Calculations on ZrTa2WC4 (space group C2/m, #12) with BEEF-vdW yield an enthalpy of formation of -0.51 eV atom⁻¹.

Calculations on an As-for-Sb substitution in Lu3Au3Sb4 (space group I-43d, #220) (1 in 16) with r²SCAN+D4 yield a substitutional energy of 0.01 eV.

Calculations on YbScBi4O8I2 (space group I4/mmm, #139) with GGA-PBEsol yield an atomic volume of 17.4 Å³ per atom.

With r²SCAN, we obtain for the (1 0 1) face of V5S4 (space group I4/m, #87) (8.8 Å film) an average nearest-neighbor distance of 2.311 Å, a slab thickness d between the centres of the outermost atoms of 7.688 Å and a shortest interatomic distance of 2.208 Å.